DFT results

When FePd3 (Pm-3m) is measured, the saturation moment per atom is 1.09 μB (Cu3Au type, 0 K, ordered state). Calculations on L12 FePd₃ with r²SCAN yield a magnetic moment per atom of 1.11 μB per atom.
With r²SCAN, we obtain for Sc3Ta2Pb2B8 in R-3m an E_f of -0.75 eV/atom.
With r²SCAN, we obtain for Al₁₂C₃N₈ in R3m a mass density of 3.17 g/cm^3, an energy above the convex hull of competing phases of 57 meV atom⁻¹ and an atomization energy per atom of 5.68 eV/atom.
Calculations on MgZn₅O₆ in C2 with the Wannier-Mott model (on r²SCAN's masses and permittivity) (remark: by the Wannier-Mott model) yield a calculated exciton binding energy Eb accounted for in the optical band gap of 0.14 eV.
With r²SCAN, we obtain for Fe₁₃O₂₀ in P2₁/c an average volume per atom of 9.9 Å³ per atom.
With r²SCAN, we obtain for the Ba₂Sr₃NiCu₄(021) surface in Cmcm an electron work function of 2.51 eV.
With HSE06, we obtain for LiAl₅Te₈ in P4̄2m a calculated minimum direct band gap of 1.88 eV and a calculated band gap including spin-orbit coupling of 1.87 eV.
Calculations on the Ag₃As₂O₇(010) surface in Pnma with r²SCAN yield a surface energy per unit area of 0.51 J/m^2.